Simulation summary

PBEsol gives SrPt₂In₂ intermetallic [P2₁/m, no. 11] an E_f of -0.67 eV per atom.

r²SCAN+SOC predicts that Ti_Ru× (site 2 of 2) in Ti₈Ru₃Pd intermetallic [P4/mmm, no. 123] (48-atom cell, from the pure elements) (remark: doubtful: it includes the strain energy of another functional's geometry) has an E_f of 2.25 eV.